Compound	Case	Theory	Remark	Ionization potential [eV]
boron monoselenide	two-dimensional (2D) nanosheet	HSE06+D3	-	6.2
Sb2S2Te	two-dimensional (2D) nanosheet, parallel-stacked bilayer, S on top of Te	DFT-PBEsol	-	5.7
NbS2H	sheet, two layers, parallel, S over H	DFT (LDA)	-	6.4
GaAlSeS	sheet, two layers, turned 180°, Se over Se	PBEsol+D3(BJ)	doubtful	5.0
GeSb2Se4	sheet	DFT-HSE06	doubtful	5.8
Te2As2S	two-dimensional (2D) nanosheet, parallel-stacked bilayer, Te on top of Te	v2-sregTM	-	4.8
SiP	sheet, two layers, parallel, P over P	HSE06+D3	-	6.2
Mg2Ga2S5	sheet, two layers, parallel, S over a deeper S	rVV10	-	5.7
InGaSSe2	two-dimensional (2D) nanosheet	HSE06+D3(BJ)	doubtful	5.2
CaTlSCl	two-dimensional (2D) nanosheet, parallel-stacked bilayer, Tl on top of Ca	r2SCAN+rVV10	doubtful	7.2
PbAt2	sheet	TASK	-	6.2
SrH2S2	two-dimensional (2D) nanosheet, bilayer, one layer rotated by 180°, H directly above S	DFT (LDA)	-	5.2
GeP	sheet, two layers, turned 180°, P over Ge	HSE06+D3	doubtful	5.7
silicon(IV) sulfide	two-dimensional (2D) nanosheet	DFT (LDA)	-	6.6
LaFI2	sheet, two layers, turned 180°, I over F	DFT-r2SCAN	-	6.8
MgSnSi2O6	two-dimensional (2D) nanosheet, parallel-stacked bilayer, Sn on top of Mg	rev-vdW-DF2	doubtful	3.2
Po2Bi2S	two-dimensional (2D) nanosheet	MS0	-	4.9
chromium thiochloride	two-dimensional (2D) nanosheet	rVV10	doubtful	6.4
Ag2BrI	sheet	HSE06@PBE	doubtful	6.7
ordered GaTe0.5Se0.5	two-dimensional (2D) nanosheet, untwisted bilayer, Se facing a hollow of the other layer	rev-vdW-DF2	doubtful	5.0
Ca2In2S5	two-dimensional (2D) nanosheet	rVV10	-	5.8
ordered GeSe0.5Te0.5	two-dimensional (2D) nanosheet	DFT (LDA)	doubtful	4.3
Po3Bi2	sheet	rev-vdW-DF2	-	5.1
lutetium oxide bromide	two-dimensional (2D) nanosheet	vdW-DF-C09	-	7.0
Pb2Bi2S5	two-dimensional (2D) nanosheet	rev-vdW-DF2	-	6.4
GaTeSiAs	two-dimensional (2D) nanosheet, bilayer, one layer rotated by 180°, Te directly above As	r2SCAN+D3(BJ)	doubtful	5.7
SnHgSe2	two-dimensional (2D) nanosheet	HSE06+D3(BJ)	doubtful	5.1
ZrSeHI	two-dimensional (2D) nanosheet, parallel-stacked bilayer, Se on top of H	rev-vdW-DF2	doubtful	3.2
SnAt2	two-dimensional (2D) nanosheet, bilayer, one layer rotated by 180°, At directly above Sn	DFT-r2SCAN	-	5.5
HfSSe	two-dimensional (2D) nanosheet	DFT-PBEsol	-	5.9
ordered InSe0.5S0.5	two-dimensional (2D) nanosheet, bilayer, one layer rotated by 180°, S directly above Se	rev-vdW-DF2	doubtful	5.9
WSTe	two-dimensional (2D) nanosheet	r2SCAN+D3(BJ)	doubtful	4.4